DFT results

- SiC [Pmma]: PBE lattice constant a 2.612 Å, lattice constant b 3.422 Å, lattice constant c 4.806 Å, density 3.101 g/cm³, mean distance to the nearest neighbour 1.763 Å, shortest distance from Si to another atom 1.958 Å [measured: SiC (phase not stated): density 3.2 g/cm³ (fiber)]
- ordered Si₁.₅Ge₀.₅C [Imm2], -2% (001) biaxial strain: PBE (remark: doubtful) energy relative to the unstrained cell 7.574 meV/atom
- VWO₅ [I4mm], in the ZrWO₅ lattice: r2SCAN net moment 0.14 μB per atom
- Mg₇Ti [Fm3̄m]: MACE-MPA-0 (machine-learned potential) bulk modulus 42 GPa
- MnCo₂GaC [P4/mmm]: PBE energy of formation -0.10 eV per atom
- In₂BiSbTe₄ [C2/m]: PET-OMat-S (machine-learned potential) energy of formation -0.22 eV per atom
- ordered Zr₀.₅Ti₀.₅O₂ [P4̄m2]: PBE volume 10.8 Å³ per atom
- PbHg₄SeTe₄ [R3m]: MACE-MPA-0 (machine-learned potential) energy of formation -0.19 eV per atom
- In₃GaTe₂Se₂ [P3m1]: PET-OMAD-S+D3(BJ) (machine-learned potential) elastic constant C44 10.83 GPa
- ordered CdS₀.₅Se₀.₅ [R3m]: HSE06 theoretical smallest direct gap 1.721 eV
- BaAl₂HfO₆ [P4/mmm]: r2SCAN hole mass (harmonic mean over directions) 1.991 m_e
- SnSi11 [P3m1], -2.25% biaxial strain in the (0001) plane: r2SCAN lattice constant a 3.803 Å, lattice constant c 19.53 Å, density 2.904 g/cm³, mean distance to the nearest neighbour 2.348 Å, shortest distance from Si to its first shell of neighbours 2.334 Å, longest distance from Si to its first shell of neighbours 2.582 Å